Simulation summary

- single-layer MoTe2 with an a-LaO1.09N0.27 overlayer: r2SCAN (remark: a learned potential made the glass; this method failed its lab check) density of the dielectric 5.848 g/cm^3, electronic contribution to the insulator's dielectric constant 4.735
- MgGeN2 (100) [Pna2_1]/ZrS2 (0001) [P-3m1]: r2SCAN+rVV10 separation work 0.61 J m⁻², minimum atom–atom distance between film and substrate 1.72 angstrom, interface dipole -0.90 eV
- Pbca PdSe2(001) on I4/mmm BaO2(001): r2SCAN+rVV10 separation work 0.40 J m⁻², minimum atom–atom distance between film and substrate 2.92 angstrom, interface dipole 0.59 eV
- NiAs (10-10) [P6_3/mmc]/RuGa2 (111) [Fddd]: r2SCAN+rVV10 with HSE06 band edges (remark: this method failed a lab check: a barrier's change between two metals on one substrate) Schottky barrier height for electrons 0.90 eV, Schottky barrier height for holes -0.31 eV
- Se substituting for Ge at the NiGe(212)/Ge(001) interface, 1.55 x 10^14 cm^-2: r2SCAN (remark: the contact is strongly strained; an idealized interface; this method failed its lab check) energy change on moving the impurity from the main interface site to a substitutional site in the germanium interior 1.69 eV, E(Ge site, 7th Ge atomic layer) − E(main interface site) 1.56 eV, site energy when replacing a host atom in the third germanium atomic layer, with the main interface site taken as zero 0.65 eV, total energy with the impurity replacing Ge in the first atomic layer of Ge minus that with it at the main interface site 0.00 eV, relative energy (Ge site in the 2nd atomic layer of NiGe vs. main interface site) 0.21 eV, ΔE (substituting for Ge in bulk NiGe, relative to the main interface site) 0.65 eV
- CuInS2 (110) [I-42d]/ZnSiAs2 (110) [I-42d] junction: HSE06 (remark: not checked against measurements) valence-band edge of the film above that of the substrate -0.46 eV, conduction-band edge of the film above that of the substrate -0.96 eV
- largely disordered Al3Y on amorphous HfSiO4 with 4.5 O/nm² between them: r2SCAN (remark: a learned potential made the glass; this method failed its lab check) effective workfunction Φ_eff 3.662 eV
- Ta2O5 (100) [C2/c]/MgV2O6 (001) [C2/m] junction: r2SCAN+rVV10 with HSE06 band edges valence-band edge of the film above that of the substrate -0.05 eV, conduction-band edge of the film above that of the substrate 0.65 eV
- WSi2N4/CdPSe3 vdW heterojunction: r2SCAN+rVV10 Eb 15.84 meV/Å^2, interlayer distance 3.403 angstrom, interface dipole -0.102 eV
- CuZn (110) in contact with Al-ended aluminium diboride-structured AlB2 (0001): r2SCAN+rVV10 ideal work of separation (W_sep) 2.57 J m⁻², metal–substrate work of adhesion Wa (not exceeding 2σ_metal) 2.57 J m⁻², Young–Dupré contact angle 54 degrees, interfacial distance 1.96 angstrom
- HfO2 (100) [Pca2_1]/Mo (100) [Im-3m]: r2SCAN+rVV10 (remark: this method missed its lab check) bulk static εzz of the film material (z along the film normal) 18.5, bulk-crystal electronic permittivity of the film material in the film's out-of-plane direction 4.67
- ThIr5 (10-10) [P6/mmm]/BaTe3 (100) [P-42_1m]: r2SCAN+rVV10 with HSE06 band edges (remark: this method failed a lab check: a barrier's change between two metals on one substrate) Schottky barrier height for electrons 0.76 eV, Schottky barrier height for holes 0.62 eV
- P-31m CdAs2O6(10-11) on R-3m YOF(0001): r2SCAN+rVV10 with HSE06 band edges valence-band edge of the film above that of the substrate -1.32 eV, conduction-band edge of the film above that of the substrate -3.75 eV
- Ni (001) in contact with C49-structured HfSi2 (111): r2SCAN+rVV10 interfacial distance 1.32 angstrom
- single-layer PdSe2 contacted by Cu (110): r2SCAN+rVV10 with HSE06 band edges (remark: the sheet didn't stay whole; this method failed a lab check: a barrier's change between two contacts, against spectra) Schottky barrier height for electrons 0.854 eV, Schottky barrier height for holes 1.391 eV
- ScSi in contact with Si (110), with Pt segregation: r2SCAN interfacial energy 0.28 J m⁻²